Simulation summary

## oxidative addition Ni(PF3)3(g) + SiH2Cl2(g) → Ni(SiH2Cl)Cl(PF3)3(g)
PW6B95-D3(BJ)//ωB97X-D3(BJ) results
remark: the same calculation in ωB97M-V missed its lab check on transition metals' reaction enthalpies; a species has a lower, rearranged form
H(products) − H(reactants) at 298 K: 13.8 kJ mol⁻¹

## the gas-phase ligand exchange Zn(C2H5)2 + Al(CH3)3 → Zn(C2H5)(CH3) + Al(C2H5)(CH3)2
r2SCAN-D4//ωB97X-D3(BJ) results
remark: not checked against measurements
H(products) − H(reactants) at 298 K: -2.0 kJ mol⁻¹

## gas-phase reaction Si(CH3)3(N(CH3)2) + Si(OOH)(OSiH3)3 → Si(CH3)3(OOSi(OSiH3)3) + HN(CH3)2, second reactant: a molecular model of a hydroperoxide; surface modeled: silica
ωB97M-V//ωB97X-D3(BJ) results
remark: not checked against measurements
H(products) − H(reactants) at 298 K: -61.4 kJ mol⁻¹
Gibbs free energy change for the reaction at 100 °C and 1 bar: -51.7 kJ mol⁻¹
Gibbs free energy change for the reaction at 200 °C and 1 bar: -48.7 kJ mol⁻¹
Gibbs free energy change for the reaction at 300 °C and 1 bar: -45.6 kJ mol⁻¹
Gibbs free energy change for the reaction at 400 °C and 1 bar: -42.5 kJ mol⁻¹

## oxidative addition Ru(C6H6)(g) + HCl(g) → RuH(C6H6)Cl(g)
CCSD(T)//ωB97X-D3(BJ) (ωB97X-V for some structures) results
remark: the same calculation in ωB97M-V missed its lab check on transition metals' reaction enthalpies
H(products) − H(reactants) at 298 K: -239.6 kJ mol⁻¹

## the gas-phase ligand exchange BCl3 + Al(N(CH3)2)3 → BCl2N(CH3)2 + Al(N(CH3)2)2Cl
r2SCAN-D4//ωB97X-D3(BJ) results
remark: not checked against measurements
H(products) − H(reactants) at 298 K: -146.1 kJ mol⁻¹

## oxidative addition IrH(CO)3(g) + H2(g) → IrH3(CO)3(g)
PBE0-D3(BJ)//ωB97X-D3(BJ) results
remark: the same calculation in ωB97M-V missed its lab check on transition metals' reaction enthalpies
H(products) − H(reactants) at 298 K: -85.4 kJ mol⁻¹

## gas-phase ligand exchange MoO2(acac)2 + AlH3 → MoH(O)2(acac) + AlH2(acac), acac: acetylacetonate
r2SCAN-D4//ωB97X-D3(BJ) results
remark: not checked against measurements
H(products) − H(reactants) at 298 K: -135.6 kJ mol⁻¹

## gas-phase reaction Al(EtCp)I2 → AlI2 + EtCp
PBE0-D3(BJ) results
remark: not checked against measurements
298 K enthalpy of reaction: 313.6 kJ mol⁻¹
reaction entropy at 298 K and 1 bar: 198 J/(mol K)

## gas-phase reaction Zr(CH3)2Cp2 → Zr(CH3)Cp2 + CH3
r2SCAN+rVV10//PBE0-D3(BJ) results
remark: not checked against measurements
298 K enthalpy of reaction: 243.4 kJ mol⁻¹

## gas-phase reaction Al(N(CH3)2)Br2 → AlHBr2 + CH3NCH2
ωB97M(2)//PBE0-D3(BJ) results
remark: not checked against measurements
298 K enthalpy of reaction: 185.3 kJ mol⁻¹

## gas-phase ligand exchange Ti(N(CH3)2)3Cp + BH3 → TiH(N(CH3)2)2Cp + BH2N(CH3)2
ωB97M-V//ωB97X-D3(BJ) results
remark: not checked against measurements
H(products) − H(reactants) at 298 K: -99.2 kJ mol⁻¹
Gibbs free energy change for the reaction at 100 °C and 1 bar: -104.6 kJ mol⁻¹
Gibbs free energy change for the reaction at 200 °C and 1 bar: -106.5 kJ mol⁻¹
Gibbs free energy change for the reaction at 300 °C and 1 bar: -108.3 kJ mol⁻¹
Gibbs free energy change for the reaction at 400 °C and 1 bar: -110.3 kJ mol⁻¹

## the gas-phase reaction TeH(iBu) → Te + isobutane
r2SCAN-D4//PBE0-D3(BJ) results
remark: not checked against measurements; spin-orbit coupling is treated only roughly
molar enthalpy of reaction, Δ_rH_m, at 298 K: 69.8 kJ mol⁻¹

## the gas-phase ligand exchange BBr3 + AlCl3 → BBr2Cl + AlBrCl2
CCSD(T)//ωB97X-D3(BJ) results
remark: not checked against measurements
H(products) − H(reactants) at 298 K: -7.5 kJ mol⁻¹

## the gas-phase reaction SiH3CH2CHCH2 → CH3CHCH2 + SiH2
ωB97M-V//PBE0-D3(BJ) results
remark: not checked against measurements
298 K enthalpy of reaction: 220.4 kJ mol⁻¹

## the gas-phase protolysis ScCl3 + HI → ScCl2I + HCl
PBE0-D3(BJ)//ωB97X-D3(BJ) results
remark: the same calculation in ωB97M-V missed its lab check on transition metals' reaction enthalpies
H(products) − H(reactants) at 298 K: 8.5 kJ mol⁻¹

## gas-phase reaction Ta(NtBu)H(NMe2)2 → Ta(NtBu)(NMe2) + HNMe2
ωB97M-V//PBE0-D3(BJ) results
remark: not checked against measurements
molar enthalpy of reaction, Δ_rH_m, at 298 K: 336.2 kJ mol⁻¹
ΔrG (298 K, 1 bar): 286 kJ mol⁻¹
ΔrG (500 K, 1 bar): 250 kJ mol⁻¹
ΔrG (700 K, 1 bar): 216 kJ mol⁻¹

## gas-phase reaction CH3CH2C(O)CHCHCCH → CH2C(O)CHCHCCH + CH3
rev-vdW-DF2//PBE0-D3(BJ) results
remark: not checked against measurements
298 K enthalpy of reaction: 340.0 kJ mol⁻¹

## gas-phase reaction MoHCp(CO)3 → MoH(CO)3 + Cp
ωB97M(2)//PBE0-D3(BJ) results
remark: not checked against measurements; far from the other functionals
298 K enthalpy of reaction: 532.9 kJ mol⁻¹

## the gas-phase reaction SiMe3(OiPr) → SiMe3(OH) + propene
CCSD(T)//PBE0-D3(BJ) results
remark: not checked against measurements
molar enthalpy of reaction, Δ_rH_m, at 298 K: 59.2 kJ mol⁻¹

## the gas-phase reaction MoF5 + SiH4 → MoHF4 + SiH3F
r2SCAN-D4//PBE0-D3(BJ) results
remark: not checked against measurements
molar enthalpy of reaction, Δ_rH_m, at 298 K: -13.5 kJ mol⁻¹

## gas-phase reaction MoO(OtBu)4 → MoO(OH)(OtBu)3 + Me2C=CH2
PBE0-D3(BJ) results
remark: not checked against measurements
molar enthalpy of reaction, Δ_rH_m, at 298 K: 59.9 kJ mol⁻¹
reaction entropy at 298 K and 1 bar: 197 J/(mol K)

## the gas-phase reaction BiH2(CF3) → BiH + CHF3
CCSD(T)//PBE0-D3(BJ) results
remark: not checked against measurements; spin-orbit coupling is treated only roughly
molar enthalpy of reaction, Δ_rH_m, at 298 K: -39.4 kJ mol⁻¹

## the gas-phase protolysis Ru(EtCp)(dmpd) + N2H4 → Ru(NH2NH)(EtCp) + Hdmpd, Hdmpd: 2,4-dimethyl-1,3-pentadiene, dmpd: 2,4-dimethylpentadienyl
r2SCAN-D4//ωB97X-D3(BJ) results
remark: the same calculation in ωB97M-V missed its lab check on transition metals' reaction enthalpies
H(products) − H(reactants) at 298 K: 144.4 kJ mol⁻¹

## the gas-phase protolysis InCp + HCOOH → In(HCOO) + CpH
r2SCAN-D4//ωB97X-D3(BJ) results
H(products) − H(reactants) at 298 K: 0.1 kJ mol⁻¹